Calculated properties

GeSiC2 [R3m, #160], at a pressure of 5 GPa | HSE12s | calculated smallest direct gap: 2.914 eV
Pd8Mo3Nb [C2/m, #12] | DFT (PBEsol) | mean distance from the Mo site to its 12 nearest neighbours: 2.744 Å
NbHfLaO6 [P-31c, #163], +1% (0001) biaxial strain, out-of-plane dimension fixed | DFT (r2SCAN) | lowest optical phonon at the zone centre (negative if imaginary): 64.83 cm⁻¹ | mean electronic relative permittivity: 4.305 | long-wavelength refractive index (mean over directions): 2.075 | birefringence (extraordinary less ordinary index): -0.192
scheelite-type LuVO4 [I41/a], +1.2% biaxial strain in the (110) plane | DFT (r2SCAN) | energy relative to the unstrained cell: 2.496 meV/atom | mean in-plane stress, positive in tension: 2.939 GPa
SrCd2F6 [P-31m] | DFT-LDA | elastic Debye temperature: 260.3 K
In2ZnCu2Se3S2 [Cm, #8] | DFT (r2SCAN) | calculated band gap: 0.28 eV
Ca4N4SeS [C2, #5] | r²SCAN+SOC | volume: 18.0 Å³ per atom
Zn2NaRbSb2 [P-3m1, #164] | DFT (PBEsol) | formation energy: -0.32 eV per atom